Calculated properties

At the DFT (r2SCAN) level, AlFe₇N₂ in Fm3̄m shows a largest atom-resolved magnetic moment of 3.19 Bohr magnetons, a μ0M of 1.85 T, a spin polarization ratio at the Fermi energy (absolute value) of 69 % and an energetic preference for ferromagnetism over the lowest-lying alternative ordering of 35 meV per magnetic atom.
According to r2SCAN+rVV10, Mg₃O₅Te in P1̄ has a cell volume per atom of 12.6 Å³ per atom.
At the r2SCAN+rVV10 level, La₃As₄ in P2₁/m shows a magnetic moment per atom of 0.00 μB per atom.
According to r2SCAN+rVV10, the (2 1 1) facet of BeHgTe₂ in P4₂/m has a surface energy per unit area of 0.31 J/m2.
At the PET-MAD, harmonic, on a structure that the potential relaxed and DFT didn't level, Mo₂WN in C2/m shows a minimum optical mode frequency at Γ from a machine-learning force field (MLFF, imaginary modes negative) of 15 cm-1, a highest Γ-point phonon frequency without LO-TO splitting (machine-learning potential) of 584 cm-1, a minimum phonon frequency over cell-doubling q-points with a machine-learned interatomic potential (negative values denote imaginary frequencies) of -243 cm-1, an imaginary soft-mode frequency from an ML potential (most negative value, 0 if none) of -243 cm-1 and a MLIP maximum phonon frequency of 646 cm-1.
According to DFT-PBEsol, CoYGe in Pnma has a heat of formation of -0.72 eV/atom.
According to r2SCAN+U, WMn₂O₅ in Cc has a largest atom-resolved magnetic moment of 4.18 Bohr magnetons, a μ0M of 0.00 T and an energetic preference for ferromagnetism over the lowest-lying alternative ordering of -25 meV per magnetic atom.
According to DFT (r2SCAN), CuCa₂Se₃ in P6₃/mcm has a heat of formation of -1.35 eV/atom.